## Ca₂RuSi₂ in C2/m, No. 12, gallium dopant on a silicon site (Ga_Si) (3-fold site), site fraction 1/12
WC results
remark: doubtful: it includes the strain energy of another functional's geometry
energy of substitution: 0.69 eV

## Cu₂HgGeS₂Te₂ (110) in Fmm2, No. 42, slab thickness = 8.7 Å
DFT (PBEsol) results
remark: doubtful: the gap is so narrow that the bands may be crossed or inverted
calculated bandgap: 0.07 eV

## KNi2Se2 in I4/mmm
DFT-LDA results
DOS near E_F (about ±0.4 eV): 1.113 states/eV per atom

## anticotunnite Li₂S (010), slab thickness = 3.8 Å
rVV10 results
remark: doubtful: it includes the strain energy of another functional's geometry
surface energy: 0.57 J m⁻²

## V₉MoW in Cm, No. 8
PET-OMat-S (machine-learned potential) results
bulk modulus B_0: 184 GPa

## CdSn₇O₈ in Pmm2, No. 25, neutral tin vacancy (V_Sn) (site 3 of 4), pure-element reservoirs, 32-atom supercell
vdW-DF-C09 results
remark: doubtful: it includes the strain energy of another functional's geometry
formation energy E_f: 2.96 eV

## Ba₆NiCu (112̄0) in P3̄1c, No. 163, slab thickness = 7.6 Å
SG4 results
remark: doubtful: it includes the strain energy of another functional's geometry
surface energy: 0.47 J m⁻²

## ordered CdSn₀.₅Ge₀.₅P₂ (100) in I4̄, No. 82, slab thickness = 14.5 Å
PET-MAD-S 1.6 (machine-learned potential) results
surface energy: 0.80 J m⁻²

## Ir₂InO₆ in P3̄1m, No. 162
r2SCAN meta-GGA results
remark: doubtful: the cell's symmetry or starting geometry may have kept it from a lower structure
formation energy: -1.04 eV atom⁻¹

## Ni₅GeSi in P4/mmm, No. 123, zinc dopant on a germanium site (Zn_Ge), site fraction 1/4
DFT-LDA results
DOS near E_F (about ±0.4 eV): 0.800 states/eV per atom

## RuCoNiAl, (100)-oriented slab, thickness ≈ 7 Å, Ir substituted for the outermost Al
DFT (PBEsol) results
DOS near E_F (about ±0.2 eV): 1.558 states/eV per atom
spin polarisation in the vicinity of the Fermi level: -18.70 %
maximum local spin moment: 1.637 μ_B

## bct Sn (001) in I4/mmm, No. 139, slab thickness = 21.9 Å
HSE06 hybrid DFT results
calculated bandgap: 0.00 eV
measured: bulk Sn (α, Fd-3m): band gap 0.0 eV (0 K)

## HfMnIrRh in F4̄3m, No. 216
DFT (PBEsol) results
formation energy: -0.55 eV atom⁻¹

## TaW₅Mo₄ in P4/mmm, No. 123
DFT (PBEsol) results
lowest zone-center optical phonon frequency (negative if imaginary): 57.76 cm^-1

## MnCo₂Si in P4/mmm, No. 123, neutral silicon vacancy (V_Si), simulation box of 32 atoms
r2SCAN+rVV10 results
remark: doubtful: the average over energy may be far from the value at the Fermi level itself, and can even change the other way
spin polarisation in the vicinity of the Fermi level: 47.81 %

## PdAu2Cu2Zn2 in C2/m
r2SCAN meta-GGA results
lattice parameter a: 8.557 angstrom
b-axis length: 3.712 angstrom
length of lattice vector c: 6.404 angstrom
theoretical density: 12.49 g/cm³
mean NN distance: 2.652 angstrom
β angle of the conventional unit cell: 97.76 deg

## Nb2VAu2 in I4/mmm, Mo substituting for V, 1 in 5
DFT-LDA results
DOS near E_F (about ±0.4 eV): 0.707 states/eV per atom

## Ag2HgGeSe4 in I-42m
SevenNet-0 (machine-learned potential) results
lowest zone-center optical phonon frequency (negative if imaginary): 17.23 cm^-1

## Y2CI2 in R-3m, Si substituting for C, 1 in 7
PET-MAD-S 1.6+D3(BJ) (machine-learned potential) results
energy of substitution: -0.05 eV

## Ba₂CuZnO₄ in P4/mmm, No. 123, neutral oxygen vacancy (V_O) (5-fold site), pure-element reservoirs, 32-atom supercell
r2SCAN+D3(BJ) results
formation energy E_f: 3.70 eV

## sodalite-type Cd₄Al₆O₁₂S, neutral cadmium on the aluminum site (Cd_Al), pure-element reservoirs, 46-atom supercell
MS1 results
remark: doubtful: it includes the strain energy of another functional's geometry
formation energy E_f: 8.64 eV

## ordered Cd₀.₂₅Hg₀.₂₅Zn₀.₅Se₀.₈₇₅S₀.₁₂₅ in Pm, No. 6
Stillinger-Weber (force field) results
bulk modulus B_0: 62 GPa

## Mg2Ga3AlO8 in R3m, neutral Mg-on-Ga antisite, 28-atom cell
DFT-LDA results
M_tot per cell: 1 μ_B
maximum local spin moment: 0.294 μ_B

## Ce₅Fe₂B₆ in R3̄m, No. 166
r2SCAN meta-GGA results
DOS near E_F (about ±0.4 eV): 0.985 states/eV per atom

## Ti₃MoAl₂ in P3̄m1, No. 164, neutral titanium on the molybdenum site (Ti_Mo), simulation box of 54 atoms
r2SCAN meta-GGA results
remark: doubtful: a label or description may not fit the structure that was computed
mean radial displacement of the defect's first coordination shell (positive outward): 0.009 angstrom

## LiRuF6 in P312, neutral H interstitial, 24-atom cell
MS-B86bl results
M_tot per cell: 8 μ_B
maximum local spin moment: 2.101 μ_B

## RbCaCl₃ in R3c, No. 161, neutral calcium vacancy (V_Ca), simulation box of 40 atoms
r2SCAN+D3(BJ) results
M_tot per cell: 2 μ_B
maximum local spin moment: 0.239 μ_B

## TaSnPtS₆ in Cm, No. 8, atomically thin sheet, 1-layer-thick film
rVV10 results
E_vac − E_F: 5.52 eV

## Ba₄S₃O in P4̄3m, No. 215
DFT (PBEsol) results
remark: doubtful
hole effective mass (harmonic mean over directions): 2.862 m₀

## SnSe (110) in I4/m, No. 87, slab thickness = 12.1 Å
mBEEF results
calculated bandgap: 1.61 eV
measured: bulk SnSe (orthorhombic, Pnma): band gap 0.9 eV

## MoAl in P4/nmm, (100) surface, 8.0 Å film
PET-OMAD-S (machine-learned potential) results
surface energy: 2.68 J m⁻²

## MgCrF6 in P312, (11-20) surface, 7.2 Å film
r2SCAN meta-GGA results
electron affinity: 8.47 eV